First-principles data

r2SCAN with HSE06 band edges run on rhombohedral V₂Ba₃O₈ [R3̄m], Cl_O center, 6c (0, 0, 0.33) (remark: further charges may be stable) finished: PL band width W(300 K) for hole capture by the 0 state = 0.70 eV
DFT-HSE06 run on monoclinic Bi₂Ba₂O₅ [P2₁/c], Ni_Bi center finished: photoluminescence linewidth at 300 K for recombination of a conduction-band electron with the defect in charge state 0 = 0.70 eV
r2SCAN with HSE06 band edges run on Ca3ZrSi2O9 [P21/c], F on O's site, site 4e at 0.34 0.61 0.02 finished: PL band width W(300 K) for hole capture by the 0 state = 0.74 eV
r2SCAN with HSE06 band edges run on α-Al₂ZnS₄, S_Al center finished: PL band width W(300 K) for hole capture by the 0 state = 0.48 eV
DFT-HSE06 run on cubic La₂O₃ [Ia3̄], S_O center (remark: further charges may be stable) finished: PL band width W(300 K) for hole capture by the -1 state = 0.56 eV
r2SCAN with HSE06 band edges run on zincblende GaN [F4̄3m], Ga_N center (remark: further charges may be stable) finished: photoluminescence linewidth at 300 K for recombination of a conduction-band electron with the defect in charge state +2 = 0.40 eV
r2SCAN with HSE06 band edges run on ZrO2 [Pca21], As on Zr's site finished: PL band width W(300 K) for hole capture by the 0 state = 0.77 eV
r2SCAN+rVV10 with HSE06 band edges run on Ag2CdSnSe2S2 [Fmm2], S vacancy (remark: further charges may be stable) finished: PL band width W(300 K) for hole capture by the +1 state = 0.22 eV
r2SCAN+rVV10 with HSE06 band edges run on monoclinic As₂SeS₂ [P2₁/c], Sn_As center, Wyckoff position 4e at (0.29, 0.67, 0.98) finished: photoluminescence linewidth at 300 K for recombination of a conduction-band electron with the defect in charge state 0 = 0.28 eV
DFT-HSE06 run on orthorhombic ordered Hf₀.₅Zr₀.₅O₂ [Cmmm], V_O center, on the 4j site with fractional coordinates 0, 0.19, 0.5 (remark: further charges may be stable) finished: PL band width W(300 K) for hole capture by the +1 state = 0.67 eV
r2SCAN+rVV10 with HSE06 band edges run on 3R-MoTe2 [R3m], F on Te's site, site 3a at 0 0 0.25 finished: PL band width W(300 K) for hole capture by the 0 state = 0.35 eV
r2SCAN with HSE06 band edges run on alpha-Si₃N₄ [P31c], C_N center, 2a position with (x, y, z) = (0, 0, 0.29) finished: photoluminescence linewidth at 300 K for recombination of a conduction-band electron with the defect in charge state 0 = 0.66 eV
r2SCAN with HSE06 band edges run on Th2S5 [Pbcn], P on S's site, site 8d at 0.1 0.4 0.15 finished: photoluminescence linewidth at 300 K for recombination of a conduction-band electron with the defect in charge state 0 = 0.38 eV
r2SCAN with HSE06 band edges run on cubic SrBa₂SeO₆ [Fm3̄m], Li_Sr center finished: photoluminescence linewidth at 300 K for recombination of a conduction-band electron with the defect in charge state 0 = 0.64 eV
r2SCAN+rVV10 with HSE06 band edges run on 3R-WSe₂, Re_W center finished: PL band width W(300 K) for hole capture by the 0 state = 0.20 eV
r2SCAN with HSE06 band edges run on rhombohedral CaSiB₂O₆ [R3̄], N_O center finished: photoluminescence linewidth at 300 K for recombination of a conduction-band electron with the defect in charge state 0 = 0.89 eV
r2SCAN with HSE06 band edges run on triclinic ordered Ga₀.₅Al₁.₅O₃ [P1̄], N_O center, 2i site at (0.26, 0.51, 0.0) finished: PL band width W(300 K) for hole capture by the -1 state = 0.74 eV
r2SCAN with HSE06 band edges run on La4Si2O7Se3 [I41/amd], Se on O's site, site 8e at 0 0.25 0.14 finished: PL band width W(300 K) for hole capture by the -2 state = 0.68 eV
r2SCAN with HSE06 band edges run on YPS4 [I41/acd], Ce on Y's site, site 8b at 0 0.25 0.12 finished: photoluminescence linewidth at 300 K for recombination of a conduction-band electron with the defect in charge state +1 = 0.34 eV
r2SCAN with HSE06 band edges run on wurtz-kesterite SnZnLi₂Se₄, F_Se center, 2a position with (x, y, z) = (0.38, 0.33, 0.25) (remark: further charges may be stable) finished: PL band width W(300 K) for hole capture by the -1 state = 0.39 eV
DD-RSH-CAM run on β-GeSe2 [P21/c], As on Ge's site, site 4e at 0.16 0.5 0.3 finished: photoluminescence linewidth at 300 K for recombination of a conduction-band electron with the defect in charge state +1 = 0.46 eV
r2SCAN with HSE06 band edges run on rhombohedral GaInZnO₄ [R3m], Mn_Ga center (remark: further charges may be stable; Its formation energy is below zero at every Fermi level, so either the crystal takes up this defect in bulk, or a competing phase that would limit it isn't listed) finished: photoluminescence linewidth at 300 K for recombination of a conduction-band electron with the defect in charge state +1 = 0.67 eV
r2SCAN with HSE06 band edges run on SrSeO4 [P21/c], Y on Sr's site finished: PL band width W(300 K) for hole capture by the -1 state = 0.74 eV
r2SCAN with HSE06 band edges run on inverse spinel SnZn₂O₄ [P4₁22], V_Sn center (remark: further charges may be stable) finished: PL band width W(300 K) for hole capture by the -1 state = 0.43 eV